Simulation summary

product complex of the gas-phase reaction HfCpCl3 + Si(OCH3)(OSiH3)3 → Hf(OSi(OSiH3)3)Cl3 + cyclo[CH(CH3)CHCHCHCH], singlet; second reactant: a molecular model of a methoxy group; surface modeled: silica
functional: ωB97M-V//ωB97X-D3(BJ)
remark: not checked against measurements
ΔH_298 with respect to the isolated reactants: -86.9 kJ/mol

gaseous SiMe3(NEt2), name: (diethylamino)trimethylsilane
functional: binary-encounter-Bethe (BEB) theory on Hartree-Fock orbitals with an ωB97M-V threshold
remark: not checked against measurements
k$_{ion}$ (Maxwellian electrons, k$_{BT}$ = 2 eV): 6.4e-16 m³/s
k$_{ion}$ (Maxwellian electrons, k$_{BT}$ = 3 eV): 4.6e-15 m³/s
k$_{ion}$ (Maxwellian electrons, k$_{BT}$ = 5 eV): 3e-14 m³/s
k$_{ion}$ (Maxwellian electrons, k$_{BT}$ = 10 eV): 1.6e-13 m³/s

4H-carborundum in P6$_3$mc, $\mathrm{V_{Si}}$–$\mathrm{V_{Si}}$ pair, first defect on the hexagonal (h) and second on the cubic (k) Si site, net magnetic moment 6 μB at q = -2 and 5 μB at q = -3, not the lowest-energy form but a metastable one at q = -2 and -3
functional: HISS
remark: the same atoms are lower as another defect; the pair isn't bound at some charges; from an extrapolated curve; such barriers missed their lab check, and real ones can be far lower
electron capture barrier E$_b$ (classical, CCD, initial charge state q = -2): 0.04 eV

a-InGaZnO$_4$ (low density, 5.53 g/cc), O atom (neighbours Zn at 1.90 Å (which has 4 O), Ga at 1.95 Å (5 O), Zn at 1.98 Å (4 O), In at 2.32 Å (6 O)), sample 1, generated by quenching, no defect introduced, smeared by 1 eV, energy axis anchored to the peak position measured for ZnO
functional: LAK with a full core hole on r2SCAN geometries
remark: not checked against measurements; a learned potential made the glass
maximum cross-section σ$_{max}$ of the 1st of 3 O K-edge absorption peaks: 1.23 Mb
σ$_{abs}$ at O K-edge peak 2 of 3: 0.81 Mb
absolute height of the 3rd of 3 oxygen K-edge absorption peaks: 0.43 Mb

amorphous In-Ga-Zn-O (In:Ga:Zn = 2:1:1), O atom (bonded to 2 In and 1 Zn; 3.37 Å from the defect) at an O vacancy holding two H (charge +2; as one H on metal and a hydroxyl; the missing O was bonded to 4 In; nearest metals In at 2.0 Å, In at 2.3 Å, In at 2.4 Å, In at 2.7 Å and In at 3.6 Å)
functional: HSE06 on r2SCAN geometries
remark: such values missed their lab check; a learned potential made the glass; the sign means little, as η is near 1
C_Q(¹⁷O): 3.62 MHz

reaction Ir(acac)(CO)2(g) + 4 Al(CH3)3(g) → IrAl3(s) + AlH2(acac)(g) + 4 C2H2(g) + 2 CO(g) + 5 H2(g) + 4 CH4(g), acac: acetylacetonate
functional: RPBE//rev-vdW-DF2
remark: this method missed its lab check, putting depositions too far uphill
ΔE$_{elec}$ of reaction: 7.37 eV
Gibbs free energy of reaction at 200 °C and 1 bar partial pressure of each gas: 0.27 eV
Gibbs free energy of reaction at 300 °C and 1 bar partial pressure of each gas: -0.93 eV
Gibbs free energy of reaction at 400 °C and 1 bar partial pressure of each gas: -2.14 eV

the gas-phase protolysis SiH2Cl2 + HI → SiH2ClI + HCl
functional: transition-state theory with Eckart tunneling on PBE0-D3(BJ)//ωB97X-D3(BJ)
remark: the same calculation in ωB97M-V missed its lab check on rates
base-10 logarithm of the limiting high-pressure rate constant k$_∞$ in cm³ molecule⁻¹ s⁻¹ at 100 °C: -32.1
base-10 logarithm of the limiting high-pressure rate constant k$_∞$ in cm³ molecule⁻¹ s⁻¹ at 200 °C: -28.0
base-10 logarithm of the limiting high-pressure rate constant k$_∞$ in cm³ molecule⁻¹ s⁻¹ at 300 °C: -25.3
base-10 logarithm of the limiting high-pressure rate constant k$_∞$ in cm³ molecule⁻¹ s⁻¹ at 400 °C: -23.4

gas-phase reaction Hf(NMe2)3(OtBu) → Hf(NMe2)2(OtBu) + NMe2
functional: r2SCAN-D4//PBE0-D3(BJ)
remark: not checked against measurements
BDE at 298 K: 362.6 kJ/mol

isolated slab with 7 metal-atom layers built from bulk P42/nmc Hf$_{0.5}$Zr$_{0.5}$O$_2$ in the (100) orientation, indexed with a = 3.6 Å, b = 3.6 Å, c = 5.2 Å, alternating Hf/Zr layers, no adsorbates
functional: r2SCAN+rVV10
remark: not checked against measurements; the film left that phase as it relaxed, and what it became depends on the search
excess normal force per unit width per face along the 5.18 Å cell edge (positive in tension): -2.21 N/m
surface excess stress per side of the slab, at right angles to the 5.18 Å cell axis (negative if compressive): 7.46 N/m
magnitude of the excess shear stress per face along the 5.18 Å cell edge: 0.03 N/m

sinoite (disilicon dinitride oxide), $\mathrm{V_{O}}$–$\mathrm{V_{Si}}$ pair, charge -3, spin 1/2, about C1 symmetry, nucleus: O with 2 Si at 1.63 Å, 4.28 Å from the atom with the most spin
functional: HSE06 hybrid DFT
¹⁷O HFC principal value A$_{ii}$ (lowest in magnitude): -3.13 MHz
¹⁷O HFC principal value A$_{ii}$ (second largest in magnitude): -3.23 MHz
principal component of A(¹⁷O) with the largest absolute value: -5.36 MHz
core-polarization contribution to the ¹⁷O isotropic hyperfine coupling constant: 0.47 MHz

nickel–molybdenum neutral-atom pair in isolation, lowest electronic state found, relative to the separated-atom limit
functional: scalar-relativistic LDA
remark: not checked against measurements
energy relative to the separated atoms at R = 1.2 Å: 35.85 eV
energy relative to the separated atoms at R = 1.3 Å: 19.96 eV
energy relative to the separated atoms at R = 1.4 Å: 10.29 eV
energy relative to the separated atoms at R = 1.5 Å: 4.439 eV
energy relative to the separated atoms at R = 1.6 Å: 0.927 eV
energy relative to the separated atoms at R = 1.8 Å: -2.322 eV

beta-trisilicon tetranitride, $\mathrm{V_{Si}}$ defect, most favourable atomic arrangement for each defect charge
functional: r2SCAN meta-GGA
remark: the supercell may bias an open shell's anisotropy; not checked against measurements
formation energy sensitivity to equibiaxial tensile strain in the (001) plane for the defect with charge 0, ∂E$_{form}$/∂ε: 77 meV/%
strain sensitivity of the defect formation energy under [100] uniaxial tensile stress, signed minimum over orientations (q = 0): -29 meV/%
maximum ∂E$_{form}$/∂ε over orientations, uniaxial tension along [100] with lateral relaxation, charge state 0: 116 meV/%

gas-phase ion-pair process e + HOCH$_2$CH$_2$OH → CH$_2$OH⁺ + CH$_2$OH⁻ + e, parent molecule: ethylene glycol
functional: r2SCAN-D4//ωB97X-D3(BJ)
remark: not checked against measurements
thermochemical reaction threshold ΔE(0 K): 11.40 eV

NiSi (nickel monosilicide) in Pnma, freestanding 0.67-nm-thick (010)-oriented thin film, thickness of 4 atomic planes
functional: PBEsol on rescaled r2SCAN geometries
N(E$_F$): 0.366 states/(eV atom)

interstitial H in amorphous In-Ga-Zn oxide (In:Ga:Zn = 3:1:1)
functional: HSE06 (relaxed in HSE06)
remark: a learned potential made the glass; not checked against measurements; leaves out levels buried in the valence band; some of its traps are shallow in r2SCAN, and may ionise in a larger cell
standard deviation over sites of the filled Kohn-Sham defect level (charge -1, as a hydroxyl beside two trapped electrons): 0.28 eV

a-Al$_2$O$_3$ slab with 7.2 surface OH per nm², reaction SiMe2(NMe2)2 → SiMe2(NMe2)* + NMe2* (SiMe2(NMe2)2 = bis(dimethylamino)dimethylsilane), supercell area 1.11 nm², p$_{gas}$ = 10 Pa
functional: transition-state theory on HSE06-D3(BJ)//r2SCAN+rVV10
remark: r2SCAN+rVV10 missed its lab check on sticking probabilities; a product has no bond to the surface, and might desorb; one patch of a glass that a learned potential made; other bonds change too; the product can fall back, so it assumes a further step that takes 1 s; the saddle covers only part of the step; the slab has a lower form; with estimated vibrations
log10 of the net turnover frequency in s⁻¹ at 150 °C, neglecting competing reactions: -10.2
log10 of the net turnover frequency in s⁻¹ at 250 °C, neglecting competing reactions: -9.3
log10 of the net turnover frequency in s⁻¹ at 350 °C, neglecting competing reactions: -8.7
log10 of the net turnover frequency in s⁻¹ at 450 °C, neglecting competing reactions: -8.3

the gas-phase dissociative ionization e⁻ + SiFBr3 → SiFBr2⁺ + Br + 2 e⁻
functional: B2GP-PLYP-D3(BJ)//ωB97X-D3(BJ)
remark: not checked against measurements
thermochemical reaction threshold ΔE(0 K): 11.76 eV

Au$_2$La in P6/mmm
functional: RPBE + Boltzmann transport with electron-phonon scattering
remark: the same calculation in r2SCAN missed its lab check; the lattice has imaginary phonons at 295 K in one or more functionals; the phonons aren't converged
phonon-limited electrical resistivity along a at 295 K: 30.5 μΩ·cm
phonon-limited electrical resistivity along c at 295 K: 43.5 μΩ·cm
phonon-limited ρ (295 K, from direction-averaged σ): 33.8 μΩ·cm
phonon-limited electron mean free path at 295 K, calculated as ρλ divided by the phonon-limited resistivity: 3.78 nm

slab of Pca2_1 Hf$_{0.5}$Zr$_{0.5}$O$_2$(001) in contact on both sides with the Si face of short-circuited CoSi$_2$(001) electrodes, ordered-alloy film of 16 cation layers, fluorite-structure CoSi$_2$ strained to the film lattice, monodomain with sharp interfaces, polarization relative to the cubic fluorite phase
functional: PBEsol on r2SCAN+rVV10 geometries
remark: not checked against measurements; the electrode is strained by up to 5.1%
electric field in the film perpendicular to the interfaces (positive in the polarisation direction): 0.0 MV/cm

Si vacancy near the interface of HfO2/SiO2 on Si0.75Ge0.25(001) strained to Si, 7.3 Å into the Si0.75Ge0.25 from interface 1, the upper (001) face of Si0.75Ge0.25 against SiO2, at a site bonded to 2 Ge + 2 Si
functional: HISS
remark: one site in one model; a nearby site is lower; a lower state of another sort isn't counted; not converged with the cell's size; the same calculation in HSE06 missed its lab check
trap energy E$_T$ − E$_V$ for the +1/0 transition, with respect to the Si$_{0.75}$Ge$_{0.25}$ valence band: 0.08 eV

Mo(CO)5 on Mo/N-terminated β-Mo2N(001)
functional: rev-vdW-DF2
Bader net charge Q$_{ads}$: -2.26 e
change in work function due to adsorption of one adsorbate per 1.62 nm²: 0.76 eV
highest harmonic wavenumber of the adsorbate: 1987 cm^-1

gaseous SiHBr2I, name: dibromoiodosilane
functional: binary-encounter-Bethe (BEB) theory on Hartree-Fock orbitals with an ωB97M-V threshold
remark: not checked against measurements
k$_{ion}$ (Maxwellian electrons, k$_{BT}$ = 2 eV): 4.9e-16 m³/s
k$_{ion}$ (Maxwellian electrons, k$_{BT}$ = 3 eV): 4.1e-15 m³/s
k$_{ion}$ (Maxwellian electrons, k$_{BT}$ = 5 eV): 2.6e-14 m³/s
k$_{ion}$ (Maxwellian electrons, k$_{BT}$ = 10 eV): 1.3e-13 m³/s

gaseous SiF, name: fluorosilylidyne radical
functional: binary-encounter-Bethe (BEB) theory on Hartree-Fock orbitals with an ωB97M-V threshold
remark: not checked against measurements
total electron-impact ionization cross section at 8 eV: 0.156 Å²
total electron-impact ionization cross section at 10 eV: 0.573 Å²
total electron-impact ionization cross section at 12 eV: 0.928 Å²
total electron-impact ionization cross section at 15 eV: 1.53 Å²
total electron-impact ionization cross section at 20 eV: 2.39 Å²
total electron-impact ionization cross section at 30 eV: 3.61 Å²

Ir on Pt's site beside a vacancy of Se in free-standing monolayer 1T-PtSe2
functional: rev-vdW-DF2
remark: such values missed their lab check
trap level E$_t$ − E$_v$ (+1/0): -0.01 eV
trap depth E$_c$ − E$_t$ (+1/0): 1.31 eV
defect level ε(+1/0) with respect to the vacuum level: -5.87 eV
trap level E$_t$ − E$_v$ (0/−1): 0.84 eV
trap depth E$_c$ − E$_t$ (0/−1): 0.47 eV
defect level ε(0/-1) with respect to the vacuum level: -5.02 eV